DFT results

CrF₃ in R3̄c, no. 167 / r²SCAN / max. atomic spin moment ms: 2.565 Bohr magnetons [lab value: ordered moment 3 μB (for Cr, 4.2 K)]
PbCs₂Cl₂At₂ in I4/mmm, no. 139, +2% uniaxial strain along [110] / LDA / volume: 41.3 Å3/atom
Sn₂Cd₂NAs₃ in C2, no. 5 / SOGGA / volume: 23.9 Å3/atom
MgB2SeS3 in Cm, +0.75% biaxial strain in the (100) plane / r²SCAN / E_strained − E_unstrained: 0.758 meV per atom / mean in-plane normal stress in the tension-positive convention: 0.883 GPa
InMn₂Hf₃ in Cmmm, no. 65 / AM05 (remark: without LO-TO splitting) / maximum zone-center phonon frequency (no LO-TO splitting): 233 cm-1
GaInCu₂O₄ in P2/m, no. 10 / PET-OMAD-S (machine-learned potential) / softest optical mode frequency at q = 0 (negative if unstable): 49.73 cm-1
AlGaAsSb in P3m1, no. 156 / r²SCAN / E_form: -0.36 eV atom⁻¹
Cu₄AuHf in F4̄3m, no. 216, +2% biaxial strain in the (001) plane, other dimensions held / PET-OMat-S (machine-learned potential) (remark: without LO-TO splitting) / maximum zone-center phonon frequency (no LO-TO splitting): 309 cm-1
InWO₄ in P2₁/c, no. 14, -3.6% uniaxial strain along [100] / HSE06 / calculated electronic band gap: 0.00 eV
CoRu₄Mo in R3, no. 146 / PBEsol / elastic constant C33: 588.9 GPa / elastic constant C44: 161.4 GPa / Voigt-Reuss-Hill Poisson ratio ν_VRH: 0.280 / aggregate compressional wave velocity VP: 6.787 km/s / polycrystalline shear wave velocity: 3.752 km/s / θD from the mean sound velocity: 527.5 K
Pt₃Mo in R3̄m, no. 166 / PBEsol / calculated electronic band gap: 0.00 eV
LuY₂LaO₆ in P3m1, no. 156, -1% biaxial strain in the (0001) plane / MACE-MPA-0 (machine-learned potential) / E_strained − E_unstrained: 2.212 meV per atom / mean in-plane normal stress in the tension-positive convention: -2.539 GPa
Sr₂SSe in R3̄m, no. 166 / DD-r2SCANH / calculated electronic band gap: 3.84 eV
orthorhombic Cu2GeSe3 in Imm2 / r²SCAN / E_form: -0.29 eV atom⁻¹ [lab value: formation enthalpy -174.5 kJ/mol, or -0.3014 eV/atom (298 K, EMF)]
Y5InN6 in P2/m, +1.6% biaxial strain in the (010) plane / r2SCAN+D3(BJ) / volume: 14.5 Å3/atom
AlP in P42/mnm / LDA / volume: 21.0 Å3/atom